Computed values

* Hf6Co23 (Fm-3m): r²SCAN formation energy -0.21 eV per atom
* cubic Ac2MnO6Pd (No. 225): r²SCAN+U formation energy -2.60 eV per atom
* rhombohedral BiBr6Lu (No. 146): GGA-PBE formation energy -1.31 eV per atom
* LiV4O5 (I4/m): r²SCAN formation energy -2.38 eV per atom
* LiMg2PCl2 (P-3m1): r²SCAN+rVV10 formation energy -1.56 eV per atom
* tetragonal Be2Rh2Th (No. 139): GGA-PBE formation energy -0.68 eV per atom
* ZnNi2TeO6 (R3): r²SCAN formation energy -1.27 eV per atom
* Li4Ca3SnBi2 (I4mm): r²SCAN+rVV10 formation energy -0.76 eV per atom
* tetragonal Co2LaZn2 (No. 139): r²SCAN formation energy -0.05 eV per atom
* orthorhombic CrGaSe3 (No. 70): GGA-PBE formation energy -0.52 eV per atom
* rhombohedral Ag6O7V2 (No. 148): r²SCAN formation energy -1.23 eV per atom
* tetragonal GeTeY (No. 129): r²SCAN+rVV10 formation energy -1.04 eV per atom